First-principles data

Calculations on a phosphorus–vacancy defect pair (P_C–V_C) in 4H-SiC (4H polytype, charge 0, spin 1/2, on the hexagonal site of C and the quasi-cubic site of C, about Cs symmetry, nucleus: C with 4 Si at 1.87 to 1.95 Å, 3.58 Å from the atom with the most spin, mean of 2 alike) with r2SCAN on HSE06 geometries (remark: this charge is never the stable one; in a test radical the isotropic part was over 25% off the all-electron value) yield an isotropic HFCC for ¹³C of 25.6 MHz and a ¹³C anisotropic hyperfine parameter b (A∥ = a + 2b) of 3.27 MHz.